Q: What does LAK give for elemental gallium-I (+0.5% isotropic strain within the (100) plane)?
A: The average DOS within approximately ±0.2 eV of the Fermi level is 0.168 states/eV per atom and the average Fermi velocity is 8.436 10⁵ m/s.

Task: estimate the LAK result for C15 ZrV2 (-1.2% isotropic strain within the (001) plane).
Answer: average DOS within approximately ±0.2 eV of the Fermi level 2.186 states/eV per atom

Q: What does GGA-PBEsol give for intermetallic NiMg (space group Pm-3m, no. 221)?
A: The average DOS within approximately ±0.2 eV of the Fermi level is 0.628 states/eV per atom.

Q: What does GGA-PBEsol give for Sn3Ge2Si (space group Cm, no. 8) (under uniaxial strain of -2.4% in the [100] direction)?
A: The average DOS within approximately ±0.2 eV of the Fermi level is 0.075 states/eV per atom, the ΔE vs. the undeformed cell is 5.080 meV atom⁻¹ and the uniaxial stress (tension positive) is -2.353 GPa.